With hybrid DFT (HSE06), we obtain for a F-for-Se substitution in BiRuSe (P21/c) a transition level above valence band (+1/-1) of 0.53 eV and a transition level below conduction band (+1/-1) of 0.41 eV.
Calculations on a N-for-O substitution in Ba4Ga2O7 (P21/c) (on the 2a site, fractional coordinates 0, 0, 0) with hybrid DFT (HSE06) yield a transition level above valence band (+3/+2) of 1.11 eV, a transition level below conduction band (+3/+2) of 3.93 eV, a transition level above valence band (0/-1) of 2.04 eV and a transition level below conduction band (0/-1) of 3.01 eV.
Calculations on the Ga vacancy in ScGa7N8 (Cm) (Wyckoff site 4b, x = 0.34, y = 0.25, z = 0.17) with r2SCAN with HSE06 band edges (remark: further charges may be stable) yield a transition level above valence band (+3/0) of 1.22 eV, a transition level below conduction band (+3/0) of 2.17 eV, a transition level above valence band (0/-1) of 1.61 eV, a transition level below conduction band (0/-1) of 1.77 eV, a transition level above valence band (-1/-2) of 1.96 eV and a transition level below conduction band (-1/-2) of 1.43 eV.
With hybrid DFT (HSE06), we obtain for Ti on Hf's site in HfSiO4 (I41/amd) a transition level above valence band (+1/0) of 0.10 eV, a transition level below conduction band (+1/0) of 7.14 eV, a transition level above valence band (0/-1) of 3.79 eV, a transition level below conduction band (0/-1) of 3.45 eV, a transition level above valence band (-1/-2) of 6.37 eV and a transition level below conduction band (-1/-2) of 0.87 eV.